According to harmonic transition-state theory on rev-vdW-DF2, the reaction Ti(C6H6)2* → Ti(cyclo[CCHCHCHCHCH])(C6H6)* + H* on Si-terminated C54-TiSi2(111) precovered with 15.4 Si per nm² (1.82 nm² cell) (remark: this method missed its lab check on clean surfaces' barriers; the surface itself rearranges; the barrier may be too high, as the path starts above the reactants' lowest state; the layer is metastable; the barrier may be too low, as DFT didn't follow the whole path) has a log₁₀ of the forward rate constant k_f (s⁻¹) at 200 °C of 4.9, a log₁₀ of the forward rate constant k_f (s⁻¹) at 300 °C of 6.2 and a log₁₀ of the forward rate constant k_f (s⁻¹) at 400 °C of 7.2. According to r2SCAN+rVV10//rev-vdW-DF2, the formation of H* and O* from OH* on the Si-terminated IrSi(011) slab (bulk lattice parameters b < a < c) (remark: the same calculation in rev-vdW-DF2 missed its lab check) has a reaction barrier measured from the adsorbed reactant of 1.53 eV. At the HSE06 on r2SCAN+rVV10 geometries level, o-HfO2 (Pca21) with 12.5 cation % Al filled layer by layer into adjacent cation planes stacked along [001] and compensating vacancies at 3.12% of the O positions (stress-free, Hf28Al4O62 cell, lowest unconstrained path found for polarization reversal in 32 formula units) shows a calculated bandgap (at the transition state) of 5.7 eV. At the r2SCAN on HSE06 geometries level, a Li substitutional on Ga in α-gallium nitride (charge 0, spin 1, about Cs symmetry, nucleus: N with 3 Ga at 1.95 Å and 1 Li at 2.33 Å, with the most spin, mean of 2 alike) (remark: in a test radical the isotropic part was over 25% off the all-electron value) shows a ¹⁴N isotropic hyperfine coupling constant of 22.0 MHz and a dipolar hyperfine coupling T of ¹⁴N (A∥ = A_iso + 2T) of 15.2 MHz. At the scalar-relativistic r2SCAN level, the P–Ta pair (neutral atoms, isolated) (lowest electronic state found, spin-unrestricted) shows an expectation value of S² at a separation of 1.2 Å of 2.42, an expectation value of S² at a separation of 1.3 Å of 6.01, an expectation value of S² at a separation of 1.4 Å of 6.02, an expectation value of S² at a separation of 1.5 Å of 0.83, an expectation value of S² at a separation of 1.6 Å of 0.80 and an expectation value of S² at a separation of 1.8 Å of 0.82. According to r2SCAN+rVV10, the band of the antisymmetric C-H stretch of CH3 bonded to Si (6 modes per cell) at the reacting site after the step O-H* + SiMe3(NMe2) → O-SiMe3* + HNMe2 on OH/H-terminated Ge(100)-(2×1) (one of each per dimer, all OH on the same side of the dimer row) (1.3 nm² cell) (remark: the product may have lower forms) has an intensity-weighted band centre (harmonic) of 3095 cm^-1, an anharmonic wavenumber estimated from a Morse potential of 2967 cm^-1 and a harmonic freq. (deuterated, H → D) of 2288 cm^-1. According to r2SCAN+rVV10, a slab model of the antipolar orthorhombic Pbca HfO2 (100) surface (free-standing, 6 cation layers) (indexed on a 10.0 × 5.2 × 5.0 Å cell, with 2 × (O replaced by NH) on each face per 26 Å² cell) (remark: not checked against measurements) has a σ_surf along the 5.04 Å cell vector (tension-positive convention) of -6.12 N/m, a surface stress f_⊥ (perpendicular to the 5.04 Å cell edge, positive for tension) of -1.23 N/m and an absolute in-plane shear surface stress parallel to the 5.04 Å cell edge of 0.00 N/m. According to DLPNO-CCSD(T)/CBS//B3LYP-D4 plus ωB97M-V/SMD solvation, the aqueous cleavage of the Si-N bond of Si(NH2)3-NHSiH3 (a cluster model of silicon nitride) by HF with H3O⁺ (3 further explicit waters, etchant at 1 mol/L, its parts already together, associative path) (remark: this method missed its lab check; the change with temperature is unreliable; probably overstates the barrier, as another protonated group would leave first; another path, with a much lower barrier, may be taken instead; ωB97M-V's Si-N barriers are far below those from measured etch rates) has a log10 of the Eyring rate constant per bond (s⁻¹) at 80 °C and 1 M preassociated etchant of 3.9.